Simulation summary

compound; system; method; remark; result
Be-doped rock-salt MgO (2 Be replacing Mg in 16 formula units); Cm (No. 8), single SQS cell at zero stress, a ≤ b ≤ c in the pseudocubic setting; PBEsol on r2SCAN+rVV10 geometries; not checked against measurements; "mean Born effective charge of Be along a 1.93 e; mean Born effective charge of Be along b 1.93 e; mean Born effective charge of Be along c 1.98 e; mean Born effective charge of Mg along a 1.97 e; mean Born effective charge of Mg along b 1.97 e; mean Born effective charge of Mg along c 1.96 e"
Be-doped rock-salt MgO (4 Be replacing Mg in 16 formula units); lowest arrangement found, stress-free, space group Pmn21, pseudocubic axes a ≤ b ≤ c; PBEsol on r2SCAN+rVV10 geometries; not checked against measurements; "mean Born effective charge of Be along a 1.76 e; mean Born effective charge of Be along b 1.76 e; mean Born effective charge of Be along c 1.77 e; mean Born effective charge of Mg along a 1.97 e; mean Born effective charge of Mg along b 1.97 e; mean Born effective charge of Mg along c 1.97 e"
TiO2:Be (rutile, 1 Be_Ti + 1 V_O in 8 f.u.); stress-free P1 cell, most stable atomic arrangement found, axes from the ideal rutile unit cell (a ≤ b); PBEsol on r2SCAN+rVV10 geometries; not checked against measurements; "mean Born effective charge of Be along a 2.31 e; mean Born effective charge of Be along b 1.69 e; mean Born effective charge of Be along c 2.61 e; mean Born effective charge of Ti along a 5.39 e; mean Born effective charge of Ti along b 5.38 e; mean Born effective charge of Ti along c 6.28 e"
TiO2 (anatase, 16 f.u.) with Be on 1 of the Ti sites and F on 2 of the O sites; lowest in energy of the arrangements tried, cell shape and volume relaxed, space group P1, parent anatase cell axes with a ≤ b; PBEsol on r2SCAN+rVV10 geometries; not checked against measurements; "mean Born effective charge of Be along a 2.50 e; mean Born effective charge of Be along b 2.13 e; mean Born effective charge of Be along c 2.54 e; mean Born effective charge of Ti along a 6.32 e; mean Born effective charge of Ti along b 6.45 e; mean Born effective charge of Ti along c 5.47 e"